Simulation summary

NbN (P-6m2), F migration by the interstitial mechanism | PBEsol on rescaled r²SCAN geometries (remark: not checked against measurements) | migration barrier for diffusion along [001] (without zero-point energy): 2.62 eV | migration barrier for diffusion along [001] (with zero-point energy from r2SCAN): 2.59 eV
Ti5Si3 (P63/mcm), migration of the helium interstitial | RPBE on rescaled r²SCAN geometries (remark: not checked against measurements) | migration barrier for diffusion along [001] (without zero-point energy): 0.33 eV | migration barrier for diffusion along [001] (with zero-point energy from r2SCAN): 0.27 eV